DFT results

When tetragonal KRh<sub>2</sub>P<sub>2</sub>(101) (I4/mmm) (thickness t = 7.4 Å) is calculated with PBEsol, the surface energy is 1.14 J/m2.
When a (010) slab of orthorhombic Cs<sub>2</sub>Se (caesium selenide) (Fdd2) (thickness t = 19.2 Å) is calculated with PBEsol, the surface energy is 0.07 J/m2.
When monoclinic CaZnAs(010) (C2/m) (thickness t = 8.4 Å) is calculated with PBEsol, the surface energy is 0.72 J/m2.
When tetragonal Ta<sub>6</sub>CrRu(100) (I4/mmm) (thickness t = 8.9 Å) is calculated with PBEsol, the surface energy is 2.88 J/m2.
When hexagonal WCr<sub>2</sub>(10-10) (P6<sub>3</sub>/mmc) (thickness t = 8.2 Å) is calculated with r²SCAN, the surface energy is 3.42 J/m2.
When the (001) surface of Ti2GeO6 (P42/mnm) (13.2 Å film) is calculated with r²SCAN, the surface energy is 2.08 J/m2.
We ran HSE12s on rhombohedral Na<sub>2</sub>Li<sub>2</sub>SrP<sub>2</sub>(11-20) (R-3m) (thickness t = 11.1 Å) (remark: doubtful: it includes the strain energy of another functional's geometry) and found that its surface energy is 0.71 J/m2.
When the (11-20) surface of YScPd2Ga2 (P-3m1) (6.6 Å film) is calculated with vdW-DF3-opt1 (remark: doubtful: it includes the strain energy of another functional's geometry), the surface energy is 1.69 J/m2.
When orthorhombic Cd<sub>2</sub>HgSSe<sub>2</sub>(100) (Cmc2<sub>1</sub>) (thickness t = 12.8 Å) is calculated with MS1 (remark: doubtful: it includes the strain energy of another functional's geometry), the surface energy is 0.25 J/m2.
We ran r²SCAN on rhombohedral ordered Zr<sub>0.5</sub>Ti<sub>0.5</sub>As(11-20) (R3m) (thickness t = 7.3 Å) and found that its surface energy is 1.44 J/m2.
We ran PBEsol on a (0001) slab of rhombohedral Mn<sub>3</sub>N<sub>2</sub> (manganese(II) nitride) (R-3c) (thickness t = 9.1 Å) and found that its surface energy is 1.57 J/m2.
We ran HSE06 on the (100) surface of In2SeS (P2/m) (13.9 Å film) (remark: doubtful: it includes the strain energy of another functional's geometry) and found that its surface energy is 0.76 J/m2.
We ran PBEsol on tetragonal Rh<sub>4</sub>Cu(110) (I4/m) (thickness t = 8.4 Å) and found that its surface energy is 2.93 J/m2.
When tetragonal RbCl<sub>2</sub>F(110) (P4/mmm) (thickness t = 14.0 Å) is calculated with r2SCAN+rVV10, the surface energy is 0.17 J/m2.
We ran OFR2 on orthorhombic NiSn<sub>2</sub>(010) (Pnma) (thickness t = 8.0 Å) (remark: doubtful: it includes the strain energy of another functional's geometry) and found that its surface energy is 0.92 J/m2.
We ran PBEsol on tetragonal Sc<sub>3</sub>Co<sub>2</sub>Zn(101) (P4/mmm) (thickness t = 8.9 Å) and found that its surface energy is 2.02 J/m2.
When monoclinic AuO(110) (P2<sub>1</sub>/c) (thickness t = 10.9 Å) is calculated with r²SCAN, the surface energy is 1.16 J/m2.
When the (110) surface of TiTaMoCo (F-43m) (8.7 Å film) is calculated with N12 (remark: doubtful: it includes the strain energy of another functional's geometry), the surface energy is 2.73 J/m2.
When tetragonal TiTaWAl(110) (P4mm) (thickness t = 11.5 Å) is calculated with PET-OMAD-S (machine-learned potential), the surface energy is 2.43 J/m2.
We ran r²SCAN on trigonal Nb<sub>2</sub>W<sub>3</sub>Mo<sub>4</sub>(10-10) (P-3m1) (thickness t = 7.7 Å) and found that its surface energy is 3.37 J/m2.
We ran HISS+SOC on orthorhombic Rb<sub>2</sub>NiSb<sub>2</sub>(100) (Cmcm) (thickness t = 14.7 Å) (remark: doubtful: it includes the strain energy of another functional's geometry) and found that its surface energy is 0.22 J/m2.
We ran r²SCAN on the (11-20) surface of Sr2AuN (R3m) (3.8 Å film) and found that its surface energy is 0.55 J/m2.
We ran CHGNet 0.3.0 (machine-learned potential) on monoclinic BaPdO<sub>3</sub>(100) (C2/m) (thickness t = 9.7 Å) and found that its surface energy is 0.33 J/m2.
When rhombohedral Sr<sub>4</sub>S<sub>3</sub>(10-11) (R-3m) (thickness t = 10.9 Å) is calculated with MS0 (remark: doubtful: it includes the strain energy of another functional's geometry), the surface energy is 0.88 J/m2.
When trigonal Li<sub>3</sub>AcBi<sub>2</sub>(11-20) (P-3m1) (thickness t = 9.5 Å) is calculated with LDA (remark: doubtful: it includes the strain energy of another functional's geometry), the surface energy is 0.71 J/m2.
When trigonal MgScCu<sub>2</sub>Ga<sub>2</sub>(11-20) (P-3m1) (thickness t = 4.2 Å) is calculated with PET-OMat-S (machine-learned potential), the surface energy is 1.18 J/m2.
We ran r²SCAN on orthorhombic LaCo<sub>2</sub>Ga<sub>5</sub>(100) (Immm) (thickness t = 9.9 Å) and found that its surface energy is 1.38 J/m2.
We ran r²SCAN on tetragonal IrNi<sub>5</sub>Zn<sub>4</sub>(101) (P4/mmm) (thickness t = 7.8 Å) and found that its surface energy is 2.09 J/m2.
When the (10-10) surface of Hf2AsP (R-3m) (6.4 Å film) is calculated with MACE-MPA-0 (machine-learned potential), the surface energy is 1.35 J/m2.
When orthorhombic CaLaNiCu(110) (Amm2) (thickness t = 8.5 Å) is calculated with HSE06 (remark: doubtful: it includes the strain energy of another functional's geometry), the surface energy is 0.77 J/m2.
When a (010) slab of monoclinic SrCO<sub>3</sub> (strontium carbonate) (P2<sub>1</sub>/m) (thickness t = 7.6 Å) is calculated with SevenNet-l3i5 (machine-learned potential), the surface energy is 0.68 J/m2.
We ran SevenNet-l3i5 (machine-learned potential) on rhombohedral RuCoNi<sub>2</sub>(10-10) (R-3m) (thickness t = 6.6 Å) and found that its surface energy is 2.34 J/m2.